First-principles data

Si(111), with one F on each top Si atom, etch step (*Si)SiF3 + H2O(g) → *SiH + SiF3(OH)(g) (H2O breaking the last Si-Si back bond; once the site has reacted with 2 F2), 1.15 nm² cell; rev-vdW-DF2//r2SCAN+rVV10 (remark: r2SCAN+rVV10 missed its lab check on barriers; an adsorbed atom starts beneath the surface; may include the relief of strain in an etched pit; other bonds change too); reverse activation barrier with respect to the adsorbed final state 1.97 eV